Formula & Symmetry & Method & Result & measured \\
\hline
coesite (SiO2) & C2/c & r²SCAN & mass density 2.90 g/cm³; energy above the convex hull of competing phases 14 meV atom⁻¹; atomisation energy per atom 6.46 eV atom⁻¹ & density 2270 kg/m³, or 2.27 g/cm³ (α tridymite), cohesive energy 6.3685 eV per atom (coesite, 0 K) \\
CaVO2 & R-3m & spin-polarised G₀W₀@HSE06 & separation between the conduction band edge and the lowest unoccupied d level in G₀W₀ starting from HSE06 0.24 eV & - \\